Computed values

r2SCAN gives amorphous Ge$_7$As$_{15}$Se$_{78}$ (at.%) (remark: a learned potential made the glass) a static dielectric constant of 9.44.
r2SCAN gives amorphous (In$_2$O$_3$)$_{0.252}$(SnO$_2$)$_{0.395}$(MgO)$_{0.245}$(Ga$_2$O$_3$)$_{0.109}$ (remark: a learned potential made the glass) a static dielectric constant of 14.6.
r2SCAN predicts that amorphous (ZrO$_2$)$_{0.901}$(Bi$_2$O$_3$)$_{0.047}$(TiO$_2$)$_{0.052}$ (remark: a learned potential made the glass) has a static dielectric constant of 25.8.
r2SCAN predicts that amorphous (TiO$_2$)$_{0.773}$(Nb$_2$O$_5$)$_{0.147}$(La$_2$O$_3$)$_{0.08}$ (remark: a learned potential made the glass) has a static dielectric constant of 27.9.
r2SCAN gives amorphous (Ta$_2$O$_5$)$_{0.266}$(GeO$_2$)$_{0.354}$(TiO$_2$)$_{0.241}$(ZrO$_2$)$_{0.139}$ (remark: a learned potential made the glass) a static dielectric constant of 14.7.
r2SCAN predicts that amorphous Si$_{0.62}$Al$_{0.22}$Ca$_{0.16}$O$_{0.76}$N$_{0.647}$ (remark: a learned potential made the glass) has a static dielectric constant of 8.43.
r2SCAN predicts that amorphous La35Te65 oxide (remark: a learned potential made the glass) has a static dielectric constant of 16.6.
r2SCAN predicts that amorphous (ZrO$_2$)$_{0.41}$(SiO$_2$)$_{0.33}$(HfO$_2$)$_{0.26}$ (remark: a learned potential made the glass) has a static dielectric constant of 13.6.
r2SCAN predicts that amorphous (ZnO)$_{0.656}$(SnO$_2$)$_{0.251}$(In$_2$O$_3$)$_{0.093}$ (remark: a learned potential made the glass) has a static dielectric constant of 15.1.
r2SCAN predicts that amorphous Hf$_{0.9}$Al$_{0.1}$O$_{1.752}$N$_{0.132}$ (remark: a learned potential made the glass) has a static dielectric constant of 19.2.
r2SCAN predicts that amorphous ZrO$_2$–HfO$_2$ (66 mol% ZrO$_2$, 34 mol% HfO$_2$) (remark: a learned potential made the glass) has a static dielectric constant of 23.4.
r2SCAN predicts that amorphous Al67Zr27Nb6 oxide (remark: a learned potential made the glass) has a static dielectric constant of 13.6.
r2SCAN predicts that amorphous (HfO$_2$)$_{0.734}$(La$_2$O$_3$)$_{0.158}$(Al$_2$O$_3$)$_{0.108}$ (remark: a learned potential made the glass) has a static dielectric constant of 18.5.
r2SCAN gives amorphous Y76Sr24 oxide (remark: a learned potential made the glass) a static dielectric constant of 16.5.
r2SCAN predicts that amorphous (ZnO)$_{0.629}$(Ga$_2$O$_3$)$_{0.258}$(HfO$_2$)$_{0.113}$ (remark: a learned potential made the glass) has a static dielectric constant of 13.4.
r2SCAN gives amorphous Si72Sr28 oxide (remark: a learned potential made the glass) a static dielectric constant of 6.82.